formula, space group, system, method, result
Nb2 Pd1 S2 Se4, C2/m, "neutral O_{i}, 27-site supercell", DFT (PBEsol), N(E) within ~0.4 eV of E_F 0.206 states/eV per atom
Al3 As1 N2, P63mc, -, HSE03, N(E) within ~0.4 eV of E_F 0.079 states/eV per atom
In2GaAlAs4, R3m, -, DFT (r2SCAN), unit-cell edge length a 4.163 Å; c lattice constant 40.93 Å
Mg2 Pd1, I4/mcm, -, DFT (PBEsol), "elastic constant C44 27.61 GPa; Poisson's ratio from the Hill-averaged bulk and shear moduli 0.304; longitudinal wave velocity of the polycrystalline aggregate 4.769 km/s; speed of sound (shear waves, polycrystal) 2.529 km/s; Debye temperature from elastic constants 317.1 K"